Computed values

AgAlLaY (F4̄3m) by r2SCAN -> absorption cross section per unit volume of a small sphere in water from 400 to 700 nm 17 μm²/μm³, absorption cross section per unit volume of a small sphere in water from 700 to 1350 nm 6.0 μm²/μm³